Simulation summary

Q: What does phonons at Γ and the response to a field (r2SCAN) give for KInSb3P [P21/m]?
A: The static dielectric constant ε_s (AMSET input) is 13.3 and the effective polar optical phonon energy is 20 meV.

Q: What does phonons at Γ and the response to a field (r2SCAN+rVV10) give for WTe2 [P63/mmc] (temperature: 600, bands: hse06, carriers: holes, doping: 19)?
A: The static dielectric constant ε_s (AMSET input) is 15.1 and the effective polar optical phonon energy is 27 meV.

Q: What does phonons at Γ and the response to a field (r2SCAN+rVV10) give for KNaGa2Bi2Sb6 [Pmn21] (temperature: 600, bands: hse06, carriers: electrons, doping: 19)?
A: The static dielectric constant ε_s (AMSET input) is 17.9 and the effective polar optical phonon energy is 14 meV.

Task: estimate the phonons at Γ and the response to a field (r2SCAN+rVV10) result for CdAsP [I212121] (temperature: 600, bands: hse06, carriers: holes, doping: 19).
Answer: static dielectric constant ε_s (AMSET input) 15.4 and effective polar optical phonon energy 16 meV